With HSE06 ΔSCF on r2SCAN geometries, we obtain for an In atom (with a share of the trapped electrons; neighbours O at 2.12 and 2.19 Å; nearest metal In at 3.39 Å; 3.6 Å from the defect) at interstitial H (charge -1; as a hydroxyl; nearest metals Zn at 2.5 Å, In at 2.7 Å, In at 2.7 Å, Ga at 2.9 Å and Ga at 3.6 Å) in low-density amorphous InGaZnO4 (4.75 g/cm³) (remark: not checked against measurements; a learned potential made the glass; it may ionize in a larger cell; metals trap two of the electrons, and in HSE06 such forms are almost never as stable as charge +1; without the cell's charged background, about 0.2 eV higher per unit of positive charge) a ΔBE(In 3d) relative to the In mean in the defect-free film of -0.91 eV.